Calculated properties

[DFT-r2SCAN] AsAuF₆ [R3̄m]: E_form = -1.8 eV atom⁻¹
[r²SCAN+rVV10] Cl₃K₂Tl [Immm]: E_form = -1.9 eV atom⁻¹
[DFT (LDA)] YSbO4 [P2/c]: E_form = -2.7 eV atom⁻¹
[DFT-PBE] SiTaW [Pnma]: E_form = -0.4 eV atom⁻¹
[DFT-r2SCAN] As₄BaMgMn₄ [I4mm]: E_form = -0.7 eV atom⁻¹
[r²SCAN+rVV10] CrSbS3 [Pnma]: E_form = -0.7 eV atom⁻¹
[r²SCAN+rVV10] ClSi [P3̄m1]: E_form = -0.8 eV atom⁻¹
[HSEsol] Br₃CsPb [P6₃/mmc]: E_form = -1.4 eV atom⁻¹